DFT results

reaction MnBr(CO)3(g) → MnBr(CO)2(g) + CO(g) / r2SCAN-D4//ωB97X-D3(BJ) (remark: not checked against measurements) / bond dissociation energy at 0 K 1.66 eV
gas-phase dissociation SiCl2(NMe3) → SiCl(NMe3) + Cl / B2GP-PLYP-D3(BJ)//ωB97X-D3(BJ) (remark: not checked against measurements) / bond dissociation energy at 0 K 4.40 eV
gas-phase dissociation nBuSH → nPr + CH2SH, parent molecule: 1-butanethiol / CCSD(T)//ωB97X-D3(BJ) (remark: not checked against measurements) / bond dissociation energy at 0 K 3.51 eV
reaction C2F3Br(g) → CF2CBr(g) + F(g), parent molecule: bromotrifluoroethylene / PBE0-D3(BJ)//ωB97X-D3(BJ) (remark: not checked against measurements) / bond dissociation energy at 0 K 4.91 eV